Calculated properties

When AgKCl3 (space group R-3c) (under biaxial strain of +1.6% in the (0001) plane, other dimensions fixed) is calculated with LDA, the density of states within about 0.2 eV of the Fermi level is 0.296 states/eV per atom, the energy relative to the unstrained cell is 4.270 meV/atom and the mean in-plane stress, positive in tension is 1.741 GPa.
We ran PBEsol on AlCuSeS (space group P-4) and found that its volume is 19.6 Å³/atom.
When Ga2Ti3 (space group P4/mbm) is calculated with PET-OMAD-S (machine-learned potential), the lowest optical phonon at the zone centre (negative if imaginary) is 127.0 cm⁻¹.
When Mg3Au2Zn (space group Cmmm) is calculated with r2SCAN, the longest distance from Au to its first shell of neighbours is 3.432 Å.